DFT results

- Mo$_3$Zn$_2$O$_8$ (P6$_3$mc), neutral Mo vacancy defect (Vac$_{Mo}$), in the molybdenum-rich limit: DFT-r2SCAN defect formation energy 4.0 eV
- AgSbSe (Pnma), neutral Ag vacancy defect (Vac$_{Ag}$), in the silver-rich limit: r2SCAN+rVV10 defect formation energy 0.0 eV
- HgRuSc$_2$ (P4/mmm), neutral Sc vacancy defect (Vac$_{Sc}$), in the scandium-rich limit: DFT-r2SCAN defect formation energy 3.1 eV
- IrAg$_2$O$_4$ (C2/m), neutral O vacancy defect (Vac$_{O}$), in the oxygen-rich limit: DFT-r2SCAN defect formation energy 1.8 eV
- AlGaAg$_2$O$_4$ (P$\bar{3}$m1), neutral O vacancy defect (Vac$_{O}$), in the oxygen-rich limit: DFT-HSE06 defect formation energy 3.9 eV
- V6IrAl (Pm-3), neutral V vacancy, V-rich: DFT-r2SCAN defect formation energy 3.1 eV
- ZnTe (P6$_4$22), neutral Te vacancy defect (Vac$_{Te}$), in the tellurium-rich limit: r2SCAN+rVV10 defect formation energy 3.0 eV
- SnCdAsP (I2$_1$2$_1$2$_1$), neutral Cd vacancy defect (Vac$_{Cd}$), in the cadmium-rich limit: r2SCAN+rVV10 defect formation energy 2.4 eV